Relaxed structures from a DFT study of Pd on Ge's site at the 90° Shockley partial in Ge (Fd-3m)

They can include metastable forms and reference structures, such as a clean host or a free molecule. Learned potentials proposed many of the starting structures, and made any amorphous part.

The defect in the dipole's cell (Ge575Pd, charge -1, net moment 1 μB), relaxed in r2SCAN:
576
Lattice="19.6782 -19.7375 0.0104 21.9969 19.7375 -0.0297 0 0 16.0607" pbc="T T T"
Ge 20.505 -16.856 0.013
Ge 22.787 -16.02 0.012
Ge 15.743 -13.557 0.006
Ge 22.696 -13.562 0.009
Ge 18.06 -12.733 0.01
Ge 24.975 -12.696 0.008
Ge 11.013 -10.294 0.009
Ge 18.026 -10.265 0.008
Ge 24.947 -10.254 0.005
Ge 20.347 -9.448 0.008
Ge 20.378 -6.984 0.01
Ge 27.264 -6.997 -0.002
Ge 15.733 -6.156 0.002
Ge 22.702 -6.163 0.008
Ge 29.572 -6.204 0.017
Ge 8.612 -6.148 0.007
Ge 29.6 -3.763 0.03
Ge 36.286 -3.766 -0.007
Ge 15.835 -3.686 0.004
Ge 22.81 -3.7 0.01
Ge 3.824 -2.88 0.02
Ge 18.208 -2.876 0.005
Ge 25.143 -2.877 0.007
Ge 18.527 -0.423 0.012
Ge 1.125 0.414 0.033
Ge 20.864 0.417 -0.004
Ge 35.54 2.848 -0.01
Ge 7.675 2.917 -0.004
Ge 21.165 2.87 0.006
Ge 14.362 3.021 0.019
Ge 23.517 3.693 0.008
Ge 37.841 3.714 -0.021
Ge 16.664 3.769 0.006
Ge 30.674 6.062 0.007
Ge 16.723 6.207 0.009
Ge 23.62 6.156 0.002
Ge 33.011 6.94 -0.018
Ge 19.029 7.01 0.002
Ge 25.965 6.958 0.007
Ge 25.988 9.431 -0.002
Ge 12.157 9.463 -0.008
Ge 19.045 9.459 0.004
Ge 14.452 10.274 0.028
Ge 21.351 10.283 -0.005
Ge 28.321 10.25 0.007
Ge 21.31 12.741 -0.008
Ge 28.29 12.731 -0.006
Ge 16.703 13.531 -0.008
Ge 23.617 13.562 -0.011
Ge 23.517 16.023 -0.012
Ge 18.869 16.841 -0.012
Ge 31.876 -2.906 0.134
Ge 3.491 -0.416 0.082
Ge 7.95 0.447 0.072
Ge 30.69 3.551 0.066
Ge 14.415 12.712 0.066
Ge 13.926 0.643 0.277
Ge 32.297 -0.477 0.521
Ge 11.606 0.65 1.306
Ge 34.64 -0.573 1.728
Ge 11.046 3.003 1.843
Ge 12.198 -6.084 1.942
Ge 12.233 -3.578 1.875
Ge 24.354 0.394 1.947
Ge 8.718 7.069 1.94
Ge 17.044 -16.85 2.016
Ge 19.339 -16.017 2.021
Ge 19.235 -13.559 2.016
Ge 26.127 -13.527 2
Ge 14.525 -12.772 2.013
Ge 21.537 -12.735 2.015
Ge 14.515 -10.282 2.007
Ge 21.501 -10.279 2.013
Ge 28.377 -10.245 1.986
Ge 16.85 -9.453 2.018
Ge 30.689 -9.487 2.008
Ge 9.842 -9.443 2.021
Ge 23.804 -9.447 2.015
Ge 30.674 -7.066 2.018
Ge 16.88 -6.975 2.022
Ge 23.829 -6.998 2.016
Ge 9.844 -6.931 2.009
Ge 19.224 -6.165 2.019
Ge 26.138 -6.185 2.01
Ge 5.03 -3.693 2.033
Ge 19.33 -3.698 2.024
Ge 26.221 -3.737 2.015
Ge 35.158 -2.961 2.007
Ge 21.679 -2.874 2.014
Ge 7.353 -2.83 2.042
Ge 14.678 -2.815 1.989
Ge 29.03 -0.548 2.039
Ge 21.977 -0.42 1.996
Ge 17.495 0.426 2.041
Ge 39.351 0.421 1.985
Ge 31.867 2.596 2.045
Ge 24.683 2.848 1.998
Ge 4.266 2.885 2.014
Ge 17.724 2.884 2.018
Ge 27.091 3.611 1.997
Ge 34.211 3.581 1.975
Ge 20.048 3.706 2.013
Ge 6.511 3.768 1.98
Ge 13.275 3.9 1.999
Ge 27.148 6.1 1.997
Ge 34.191 6.086 1.983
Ge 20.151 6.164 2.009
Ge 13.301 6.306 2.013
Ge 29.512 6.897 2.03
Ge 15.609 7.043 2.016
Ge 22.473 6.99 2.006
Ge 29.515 9.408 2.009
Ge 15.607 9.473 2.027
Ge 22.501 9.454 2.004
Ge 17.9 10.291 2.009
Ge 24.825 10.272 2.001
Ge 17.853 12.737 2.007
Ge 24.794 12.741 1.999
Ge 20.144 13.561 2
Ge 27.115 13.574 2
Ge 20.036 16.012 1.991
Ge 22.319 16.847 1.99
Ge 22.003 19.31 1.999
Ge 32.942 -6.217 2.096
Ge 28.532 -2.959 2.055
Ge 15.18 -0.384 2.086
Ge 4.668 0.433 2.088
Ge 32.884 -3.776 2.172
Ge 7.083 -0.358 2.197
Pd 31.277 0.256 2.513
Ge 11.743 -0.357 3.609
Ge 35.718 0.362 3.815
Ge 11.129 -2.766 3.91
Ge 38.143 -0.43 3.929
Ge 27.726 0.315 3.934
Ge 9.89 3.855 3.864
Ge 9.875 6.279 3.924
Ge 20.513 -16.852 4.028
Ge 22.792 -16.012 4.031
Ge 15.731 -13.581 4.017
Ge 22.692 -13.561 4.024
Ge 18.05 -12.75 4.022
Ge 24.979 -12.73 4.019
Ge 11.01 -10.31 4.023
Ge 18.023 -10.283 4.021
Ge 24.94 -10.287 4.019
Ge 20.343 -9.462 4.021
Ge 27.232 -9.465 4.004
Ge 13.337 -9.43 4.006
Ge 20.375 -6.999 4.021
Ge 27.235 -7.038 4.019
Ge 13.351 -6.924 3.985
Ge 29.545 -6.301 4.031
Ge 22.694 -6.171 4.021
Ge 8.682 -6.061 4.028
Ge 15.713 -6.129 4.027
Ge 29.567 -3.897 4.049
Ge 22.799 -3.713 4.019
Ge 36.299 -3.744 4.027
Ge 15.788 -3.647 4.036
Ge 8.668 -3.538 4.022
Ge 3.794 -2.891 4.028
Ge 18.183 -2.862 4.032
Ge 25.119 -2.891 4.016
Ge 3.47 -0.426 4.034
Ge 25.382 -0.438 3.981
Ge 1.141 0.422 4.008
Ge 20.878 0.415 4.036
Ge 28.215 2.753 4.03
Ge 35.489 2.839 3.964
Ge 14.298 2.91 3.983
Ge 21.176 2.87 4.016
Ge 7.624 3.015 4.015
Ge 16.61 3.715 4.02
Ge 23.529 3.69 4.002
Ge 37.812 3.687 3.987
Ge 30.668 6.007 4.048
Ge 16.701 6.17 4.021
Ge 23.631 6.159 4.005
Ge 33.001 6.915 3.999
Ge 19.011 6.987 4.013
Ge 25.981 6.964 3.997
Ge 12.162 7.075 4.017
Ge 19.034 9.441 4.01
Ge 26.007 9.446 4.001
Ge 12.152 9.494 4.025
Ge 14.458 10.269 4.035
Ge 21.34 10.27 4.011
Ge 28.346 10.281 4.006
Ge 21.3 12.729 4.006
Ge 28.338 12.782 4.001
Ge 16.701 13.547 4.018
Ge 23.604 13.55 4.003
Ge 23.495 16.009 3.996
Ge 18.877 16.856 3.992
Ge 18.504 -0.408 4.089
Ge 14.037 0.447 4.065
Ge 30.68 3.454 4.061
Ge 14.428 12.698 4.062
Ge 31.759 -2.905 4.217
Ge 8.052 0.626 4.3
Ge 31.087 -0.542 4.803
Ge 10.362 0.64 5.343
Ge 28.847 -0.672 5.852
Ge 34.854 -0.445 5.947
Ge 39.334 0.408 5.935
Ge 10.926 2.982 5.872
Ge 17.019 -16.864 6.028
Ge 19.321 -16.032 6.035
Ge 19.224 -13.572 6.033
Ge 26.125 -13.513 6.041
Ge 14.551 -12.744 6.024
Ge 21.528 -12.748 6.033
Ge 14.527 -10.265 6.012
Ge 21.489 -10.291 6.032
Ge 28.386 -10.26 6.005
Ge 9.838 -9.451 6.03
Ge 23.791 -9.467 6.026
Ge 30.686 -9.463 6.043
Ge 16.859 -9.448 6.025
Ge 16.89 -6.978 6.023
Ge 23.806 -7.022 6.03
Ge 9.842 -6.944 6.031
Ge 19.231 -6.167 6.027
Ge 26.107 -6.22 6.026
Ge 12.19 -6.093 6.009
Ge 26.157 -3.79 6.033
Ge 5.012 -3.715 6.024
Ge 19.34 -3.704 6.027
Ge 12.219 -3.588 5.986
Ge 28.45 -3.05 6.03
Ge 21.687 -2.876 6.027
Ge 35.153 -2.912 6.03
Ge 7.314 -2.826 6.017
Ge 21.992 -0.423 6.034
Ge 24.33 0.412 6.006
Ge 4.272 2.897 6.027
Ge 17.711 2.877 6.03
Ge 24.655 2.864 6.017
Ge 13.237 3.745 6
Ge 20.045 3.698 6.02
Ge 27.038 3.658 6
Ge 34.309 3.657 6.013
Ge 6.522 3.79 6.043
Ge 27.126 6.132 6.013
Ge 34.23 6.134 6.004
Ge 13.27 6.191 6.008
Ge 20.148 6.161 6.02
Ge 29.484 6.928 6.021
Ge 8.734 7.045 5.959
Ge 15.575 7 6.026
Ge 22.475 6.979 6.014
Ge 15.589 9.443 6.039
Ge 22.5 9.443 6.014
Ge 29.504 9.426 6.016
Ge 17.892 10.258 6.017
Ge 24.824 10.257 6.01
Ge 17.857 12.703 6.009
Ge 24.787 12.726 6.006
Ge 20.14 13.559 6.01
Ge 27.106 13.555 6.006
Ge 20.042 16.018 6.002
Ge 22.328 16.85 6.004
Ge 22.026 19.318 5.977
Ge 30.68 -7.044 6.054
Ge 32.972 -6.251 6.088
Ge 32.932 -3.828 6.132
Ge 14.632 -2.814 6.069
Ge 6.804 -0.387 6.127
Ge 4.5 0.429 6.064
Ge 17.324 0.432 6.099
Ge 31.994 2.771 6.123
Ge 14.897 -0.345 6.205
Ge 32.576 0.36 6.48
Ge 10.229 -0.39 7.622
Ge 10.849 -2.804 7.917
Ge 27.884 0.337 7.898
Ge 36.021 0.373 7.918
Ge 9.893 3.84 7.913
Ge 20.508 -16.857 8.042
Ge 22.788 -16.02 8.043
Ge 15.735 -13.567 8.037
Ge 22.698 -13.562 8.04
Ge 18.053 -12.739 8.042
Ge 24.976 -12.696 8.039
Ge 11.007 -10.303 8.041
Ge 18.021 -10.271 8.039
Ge 24.948 -10.254 8.037
Ge 13.343 -9.457 8.021
Ge 20.342 -9.452 8.039
Ge 27.249 -9.436 8.013
Ge 13.376 -6.968 8
Ge 20.371 -6.989 8.042
Ge 27.268 -6.997 8.03
Ge 15.73 -6.159 8.033
Ge 22.694 -6.166 8.039
Ge 8.61 -6.147 8.036
Ge 36.314 -3.79 8.008
Ge 8.525 -3.67 8.027
Ge 15.833 -3.688 8.035
Ge 22.795 -3.704 8.043
Ge 3.823 -2.882 8.047
Ge 18.205 -2.877 8.036
Ge 25.123 -2.882 8.036
Ge 18.527 -0.424 8.043
Ge 25.483 -0.433 7.982
Ge 38.33 -0.434 7.982
Ge 20.864 0.417 8.023
Ge 28.205 2.801 7.991
Ge 35.524 2.815 8.021
Ge 7.676 2.915 8.025
Ge 21.163 2.87 8.032
Ge 14.363 3.021 8.048
Ge 30.623 3.573 8.046
Ge 23.515 3.694 8.027
Ge 37.825 3.703 8.02
Ge 16.666 3.771 8.035
Ge 30.648 6.076 8.032
Ge 16.723 6.209 8.036
Ge 23.618 6.157 8.027
Ge 9.868 6.262 7.968
Ge 32.998 6.926 8.01
Ge 12.167 7.036 8.012
Ge 19.031 7.01 8.029
Ge 25.964 6.959 8.024
Ge 25.986 9.431 8.023
Ge 12.161 9.456 8.021
Ge 19.045 9.46 8.029
Ge 28.32 10.247 8.027
Ge 21.352 10.281 8.022
Ge 21.309 12.739 8.018
Ge 28.289 12.729 8.019
Ge 16.715 13.513 8.015
Ge 23.617 13.559 8.016
Ge 23.515 16.02 8.013
Ge 18.887 16.836 8.013
Ge 29.576 -6.196 8.056
Ge 29.606 -3.753 8.064
Ge 3.493 -0.417 8.107
Ge 1.128 0.413 8.054
Ge 7.949 0.446 8.102
Ge 14.458 10.26 8.053
Ge 14.429 12.692 8.083
Ge 31.916 -2.976 8.184
Ge 13.929 0.643 8.307
Ge 32.496 -0.641 8.744
Ge 11.608 0.649 9.335
Ge 34.799 -0.629 9.774
Ge 12.233 -3.577 9.905
Ge 11.047 3.001 9.873
Ge 17.051 -16.853 10.044
Ge 19.238 -13.558 10.045
Ge 26.127 -13.53 10.03
Ge 14.505 -12.798 10.043
Ge 21.54 -12.733 10.044
Ge 14.501 -10.3 10.038
Ge 21.504 -10.275 10.043
Ge 28.378 -10.252 10.016
Ge 16.84 -9.464 10.049
Ge 30.692 -9.498 10.036
Ge 9.839 -9.439 10.05
Ge 23.806 -9.441 10.045
Ge 30.682 -7.081 10.045
Ge 23.832 -6.989 10.045
Ge 9.843 -6.929 10.039
Ge 26.142 -6.172 10.038
Ge 12.197 -6.082 9.972
Ge 26.229 -3.719 10.042
Ge 35.219 -3.021 10.041
Ge 21.669 -2.876 10.048
Ge 14.678 -2.814 10.02
Ge 28.785 -0.458 10.007
Ge 21.959 -0.419 10.035
Ge 24.325 0.405 9.991
Ge 39.376 0.42 10.005
Ge 4.267 2.883 10.043
Ge 17.727 2.886 10.049
Ge 24.662 2.857 10.031
Ge 34.173 3.523 10.018
Ge 27.058 3.639 10.025
Ge 20.052 3.706 10.045
Ge 6.511 3.765 10.01
Ge 13.277 3.898 10.03
Ge 34.16 6.047 10.015
Ge 27.132 6.121 10.029
Ge 20.151 6.165 10.039
Ge 13.303 6.303 10.043
Ge 15.611 7.04 10.047
Ge 22.475 6.989 10.037
Ge 8.718 7.065 9.97
Ge 29.507 9.423 10.037
Ge 22.5 9.452 10.035
Ge 17.904 10.284 10.04
Ge 24.825 10.269 10.032
Ge 17.861 12.728 10.036
Ge 24.792 12.739 10.029
Ge 20.15 13.556 10.03
Ge 27.114 13.572 10.029
Ge 20.046 16.006 10.02
Ge 22.326 16.844 10.02
Ge 22.02 19.308 10.025
Ge 19.344 -16.016 10.05
Ge 16.873 -6.984 10.053
Ge 32.969 -6.281 10.131
Ge 19.217 -6.17 10.051
Ge 5.027 -3.695 10.062
Ge 19.322 -3.702 10.057
Ge 28.542 -2.921 10.079
Ge 7.35 -2.83 10.072
Ge 15.184 -0.383 10.118
Ge 4.664 0.43 10.118
Ge 17.5 0.427 10.074
Ge 31.706 2.76 10.125
Ge 29.493 6.921 10.055
Ge 15.611 9.468 10.058
Ge 32.951 -3.86 10.184
Ge 7.08 -0.359 10.227
Ge 31.077 0.354 10.429
Ge 11.743 -0.357 11.639
Ge 35.8 0.361 11.848
Ge 11.128 -2.765 11.94
Ge 9.89 3.852 11.894
Ge 15.733 -13.581 12.045
Ge 24.98 -12.73 12.048
Ge 24.94 -10.287 12.047
Ge 27.232 -9.468 12.031
Ge 13.335 -9.428 12.036
Ge 27.232 -7.041 12.044
Ge 13.351 -6.923 12.014
Ge 29.542 -6.31 12.047
Ge 22.8 -3.708 12.049
Ge 25.121 -2.885 12.046
Ge 25.357 -0.428 12.031
Ge 38.196 -0.433 11.959
Ge 1.14 0.42 12.044
Ge 27.676 0.372 12.002
Ge 35.498 2.829 11.998
Ge 14.299 2.91 12.015
Ge 7.624 3.013 12.045
Ge 23.529 3.692 12.046
Ge 37.818 3.688 12.011
Ge 23.629 6.161 12.042
Ge 9.876 6.276 11.954
Ge 33.002 6.925 12.033
Ge 19.013 6.987 12.047
Ge 25.978 6.966 12.041
Ge 12.164 7.07 12.047
Ge 19.035 9.441 12.046
Ge 26.005 9.449 12.037
Ge 21.341 10.269 12.044
Ge 28.343 10.287 12.041
Ge 21.3 12.728 12.041
Ge 28.336 12.785 12.033
Ge 23.605 13.549 12.036
Ge 23.495 16.008 12.031
Ge 18.896 16.849 12.028
Ge 20.517 -16.853 12.057
Ge 22.795 -16.012 12.06
Ge 22.693 -13.561 12.053
Ge 18.052 -12.749 12.05
Ge 11.008 -10.304 12.052
Ge 18.024 -10.282 12.05
Ge 20.345 -9.459 12.05
Ge 20.377 -6.997 12.051
Ge 22.696 -6.166 12.051
Ge 8.68 -6.058 12.058
Ge 15.713 -6.129 12.058
Ge 29.563 -3.906 12.062
Ge 36.328 -3.771 12.074
Ge 15.788 -3.646 12.068
Ge 8.667 -3.536 12.052
Ge 3.794 -2.892 12.061
Ge 18.182 -2.86 12.065
Ge 3.469 -0.427 12.068
Ge 18.505 -0.407 12.127
Ge 14.038 0.447 12.096
Ge 20.88 0.417 12.082
Ge 28.174 2.807 12.071
Ge 21.176 2.872 12.053
Ge 16.612 3.716 12.052
Ge 30.645 6.085 12.096
Ge 16.702 6.171 12.054
Ge 12.155 9.488 12.054
Ge 14.465 10.252 12.075
Ge 14.444 12.675 12.109
Ge 16.716 13.526 12.057
Ge 31.793 -3.01 12.199
Ge 30.614 3.587 12.155
Ge 8.05 0.624 12.331
Ge 31.222 -0.659 12.702
Ge 10.361 0.639 13.374
Ge 28.936 -0.649 13.814
Ge 10.925 2.981 13.903
Ge 14.531 -10.258 14.04
Ge 28.386 -10.26 14.033
Ge 12.191 -6.09 14.038
Ge 12.219 -3.587 14.016
Ge 28.482 -3.029 14.045
Ge 7.314 -2.826 14.049
Ge 34.92 -0.441 13.956
Ge 39.334 0.409 13.986
Ge 13.236 3.744 14.031
Ge 34.323 3.675 14.039
Ge 34.239 6.149 14.035
Ge 13.27 6.191 14.041
Ge 8.734 7.045 13.988
Ge 22.5 9.444 14.049
Ge 24.824 10.259 14.047
Ge 24.787 12.727 14.041
Ge 20.141 13.559 14.047
Ge 27.106 13.556 14.041
Ge 20.044 16.018 14.046
Ge 22.329 16.85 14.041
Ge 22.026 19.318 14.02
Ge 17.026 -16.861 14.054
Ge 19.327 -16.029 14.06
Ge 19.228 -13.568 14.062
Ge 26.125 -13.513 14.07
Ge 14.56 -12.736 14.051
Ge 21.531 -12.743 14.062
Ge 21.494 -10.286 14.061
Ge 23.797 -9.459 14.054
Ge 30.686 -9.464 14.068
Ge 9.839 -9.445 14.062
Ge 16.863 -9.443 14.055
Ge 16.893 -6.974 14.053
Ge 23.816 -7.011 14.058
Ge 30.678 -7.044 14.077
Ge 9.843 -6.94 14.061
Ge 19.234 -6.164 14.057
Ge 26.12 -6.205 14.051
Ge 32.971 -6.249 14.121
Ge 26.179 -3.769 14.057
Ge 5.012 -3.715 14.058
Ge 19.344 -3.702 14.058
Ge 21.693 -2.872 14.06
Ge 35.153 -2.913 14.05
Ge 14.631 -2.813 14.1
Ge 22.008 -0.421 14.08
Ge 4.498 0.428 14.098
Ge 17.321 0.432 14.132
Ge 24.355 0.411 14.077
Ge 31.997 2.821 14.127
Ge 4.272 2.897 14.058
Ge 17.711 2.877 14.063
Ge 24.66 2.865 14.064
Ge 20.045 3.699 14.056
Ge 27.043 3.658 14.079
Ge 6.522 3.79 14.073
Ge 27.126 6.134 14.06
Ge 20.147 6.162 14.054
Ge 29.479 6.95 14.084
Ge 15.575 6.998 14.063
Ge 22.474 6.98 14.051
Ge 15.59 9.44 14.082
Ge 29.502 9.441 14.057
Ge 17.892 10.257 14.056
Ge 17.858 12.701 14.057
Ge 32.928 -3.823 14.179
Ge 6.802 -0.387 14.16
Ge 14.895 -0.345 14.236
Ge 32.645 0.413 14.321
Ge 10.229 -0.39 15.653
Ge 10.849 -2.804 15.948
Ge 9.892 3.842 15.944
Ge 27.248 -9.436 16.041
Ge 13.379 -6.962 16.029
Ge 25.581 -0.439 16.025
Ge 38.297 -0.431 16.026
Ge 28.058 0.288 15.985
Ge 35.981 0.393 15.98
Ge 28.271 2.771 16.038
Ge 9.867 6.265 15.998
Ge 12.166 7.041 16.043
Ge 13.349 -9.45 16.051
Ge 8.526 -3.67 16.058
